Calculated properties

Within r2SCAN, AuNb4 (No. 87) is found to have a magnetization M of 0.00 μB per atom.

Cr2MnTe4 (No. 12) was studied in r²SCAN+rVV10, where its magnetization M equals 1.57 μB per atom.

Bi2Cs2Pd (No. 63) was studied in r²SCAN+rVV10, where its magnetization M equals 0.00 μB per atom.

N2TaZr (No. 123) was studied in LDA, where its magnetization M equals 0.00 μB per atom.